Computed values

1. Zr6Ru5Ir (Immm): r2SCAN small-sphere absorption in water over the 400–700 nm range 11 μm²/μm³, small-sphere absorption in water over the 700–1350 nm range 5.0 μm²/μm³
2. Ga<sub>2</sub>AgS<sub>4</sub> (P-42m): r2SCAN Ag 4d contribution to N(E<sub>F</sub>) in states per eV per Ag atom 0.56, Ga 4s contribution to N(E<sub>F</sub>) in states per eV per Ga atom 0.004, Ga 4p contribution to N(E<sub>F</sub>) in states per eV per Ga atom 0.027, S 3p contribution to N(E<sub>F</sub>) in states per eV per S atom 0.84
3. Ba<sub>8</sub>P<sub>5</sub> (C2/m): r2SCAN+rVV10 Drude plasma frequency 0.62 eV, √⟨v_F²⟩ 1.79 ×10⁵ m/s, product of resistivity and mean free path 256 ×10⁻¹⁶ Ω m², ħω_p,min 0.45 eV, largest principal value of ω<sub>p</sub> 0.79 eV, best-axis ρλ 157 ×10⁻¹⁶ Ω m²
4. C<sub>10</sub>H<sub>24</sub>Cl<sub>4</sub>CuN<sub>4</sub>S<sub>2</sub> (P-1): r2SCAN+rVV10 elastic constant C<sub>44</sub> 14.3 GPa, elastic constant C<sub>55</sub> 5.5 GPa, elastic constant C<sub>66</sub> 6.3 GPa, elastic constant C<sub>14</sub> 3.0 GPa, elastic constant C<sub>15</sub> 4.7 GPa, elastic constant C<sub>16</sub> 3.1 GPa
5. Mg<sub>2</sub>Ag<sub>2</sub>TeO<sub>6</sub> (C2/m): r2SCAN m<sub>e</sub>* (DOS) 0.54 mₑ, effective conduction band density of states (300 K) 9.9e+18 cm⁻³, energy separation between the two lowest conduction bands 2.99 eV, hole effective mass 1.9 mₑ, hole DOS mass m<sub>dh</sub> 2.5 mₑ, valence band effective density of states N<sub>v</sub> at 300 K 1e+20 cm⁻³
6. BiCo<sub>6</sub>Y<sub>12</sub> (Im-3): r2SCAN Y 4d contribution to N(E<sub>F</sub>) in states per eV per Y atom 0.52, Co 3d contribution to N(E<sub>F</sub>) in states per eV per Co atom 0.35, Bi 6s contribution to N(E<sub>F</sub>) in states per eV per Bi atom 0.007, Bi 6p contribution to N(E<sub>F</sub>) in states per eV per Bi atom 0.097
7. Ag3Au2Ga (Pmm2): r2SCAN Ag 4d contribution to N(E<sub>F</sub>) in states per eV per Ag atom 0.038, Au 5d contribution to N(E<sub>F</sub>) in states per eV per Au atom 0.083, Ga 4s contribution to N(E<sub>F</sub>) in states per eV per Ga atom 0.12, Ga 4p contribution to N(E<sub>F</sub>) in states per eV per Ga atom 0.34
8. CoFeTa<sub>4</sub> (I422): r2SCAN net magnetic moment μ 0.00 μB per atom